First-principles data

amorphous SiO2 with 4.1 F per nm², reaction MoCl5 → MoCl4* + Cl*, 1.45 nm² cell, gas at 10 Pa by transition-state theory on optB88-vdW//r2SCAN+rVV10 (remark: r2SCAN+rVV10 missed its lab check on sticking probabilities; one patch of a glass that a learned potential made; the slab has a lower form; with estimated vibrations) => log10 k_fwd (k_fwd in s⁻¹, adsorbed reactant) at 250 °C -13.8
Pca2₁ Hf0.5Zr0.5O2 with 6.25% Y on cation sites, compensated by vacancies on 1.56% of O sites, (111) film at +2% biaxial strain, one quasi-random Hf15Zr15Y2O63 cell, lowest unconstrained path found for polarization reversal in 32 formula units by r2SCAN+rVV10 => transition-state volume per cation 34.33 Å3, calculated band gap (at the transition state) 4.16 eV
diamond cubic silicon, Re(Si), charge -1 by PBEsol (partly with r2SCAN force constants) + T-matrix (remark: not checked against measurements; from a small supercell, whose images affect the defect strongly) => frequency of resonant phonon scattering 2.1 THz
gaseous InH2I, name: dihydridoiodoindium by ωB97M-V without VV10//ωB97X-D3(BJ) (remark: not checked against measurements) => static electronic polarizability (α_xx + α_yy + α_zz)/3 11.0 Å3
orthorhombic (oIII, Pca2_1) ZrO2 with 1.56% of its oxygen sites left vacant without charge compensation, stress-free, Zr32O63 cell, single domain, axis 1 the long one and 3 along the polarization as counted from fluorite by r2SCAN (remark: not checked against measurements) => d33 -2.7 pm/V, d31 -3.2 pm/V, d32 -2.9 pm/V, d15 -3.3 pm/V, d24 8.5 pm/V, effective piezoelectric coefficient d33,f of a clamped film along c -4.55 pm/V
amorphous InGaZnO4 with 6.9 OH per nm², surface O atom (bonded to H and Ga, and to In of the adsorbate; 0.4 Å below the adsorbate-free surface's top heavy atom) beside intact adsorbed InCp, coverage 0.86 per nm² by r2SCAN+rVV10 (remark: one small patch, and a learned potential made the glass; the surface is metastable, as it has a lower form; partly dissociated, with a bond stretched by over 18%) => interatomic distance between bonded O and H atoms 0.96 Å, interatomic distance between bonded O and Ga atoms 1.86 Å, substrate–adsorbate bond distance d(O–In) 2.40 Å
gaseous Ta(SiBrF2)Br4 by ωB97X-D3(BJ) => dipole moment μ 0.97 D
Al(111)/wz-Al0.67Sc0.33N(0001)/Al(111) heterostructure under short-circuit conditions, 16 cation planes thick, ordered alloy with zigzag chains of the rarer cation, fcc Al strained to fit the film, abrupt single-domain model, at the interface that the polarization points toward by r2SCAN+rVV10 (remark: not checked against measurements; an electrode reconstructed) => film–electrode spacing, measured from the outermost cations to the first electrode plane 2.70 Å, buckling of the first electrode layer 0.08 Å, net charge of the nearer electrode half by Bader partitioning, normalised to interface area -2.93 e/nm², average Bader charge of the film's outermost N atoms -2.24 e, height of the film's outermost N atom relative to its last cation plane -0.52 Å
gas-phase ion-pair dissociation e⁻ + InF(NH2)2 → In(NH2)2⁺ + F⁻ + e⁻ by ωB97M-V//ωB97X-D3(BJ) (remark: not checked against measurements) => thermodynamic threshold energy at 0 K 8.22 eV
amorphous In-Zn oxide (In:Zn = 1:3), Zn atom (neighbours O at 1.91, 1.94 and 2.05 Å; nearest metal Zn at 2.74 Å; 3.91 Å from the defect) at interstitial H (charge +1; as a hydroxyl; nearest metals Zn at 2.3 Å, Zn at 2.4 Å, Zn at 2.5 Å, Zn at 2.6 Å and Zn at 2.7 Å) by LAK ΔSCF on r2SCAN geometries (remark: not checked against measurements; a learned potential made the glass; without the cell's charged background, about 0.2 eV higher per unit of positive charge) => Zn 2p BE shift vs. mean Zn BE of the defect-free film 0.97 eV
the gas-phase dissociative ionization e⁻ + InF2(OH) → InF(OH) + F⁺ + 2 e⁻ by B2GP-PLYP-D3(BJ)//ωB97X-D3(BJ) (remark: not checked against measurements) => thermodynamic threshold energy at 0 K 21.77 eV
Al6Ru [Cmcm, #63] by r2SCAN+rVV10//rev-vdW-DF2 (remark: has imaginary modes) => ΔH_f -0.34 eV/atom